First-principles data

When the (101) MnRu5Ga4 surface (P4/mmm) (11.7 Å slab) is calculated with r2SCAN+rVV10 (remark: doubtful: it includes the strain energy of another functional's geometry), the surface energy is 2.80 J/m².